First-principles data

[Ru(C₄H₅O₆)(H₂O)₄]²⁺ in aqueous solution, octahedral, doublet, ligand bound by 1 alcohol O and 1 carboxyl O, protonated at alcohol O and carboxyl O ×2; ligand, in any protonation state: L-tartrate by B3LYP-D4/C-PCM with no outer waters -> bond length from Ru to the ligand's alcohol O 1.923 Å, Ru–O_carboxyl bond distance 2.080 Å, shortest ruthenium–water bond length 2.055 Å, Ru–H2O bond length (max) 2.108 Å
aqueous-phase [Ru(C₄H₄O₆)(H₂O)₄]+, octahedral, doublet, ligand bound by 1 alcohol O and 1 carboxyl O, protonated at alcohol O and carboxyl O; ligand, in any protonation state: L-tartrate by B3LYP-D4/C-PCM with no outer waters -> bond length from Ru to the ligand's alcohol O 1.917 Å, Ru–O_carboxyl bond distance 2.042 Å, shortest ruthenium–water bond length 2.062 Å, Ru–H2O bond length (max) 2.138 Å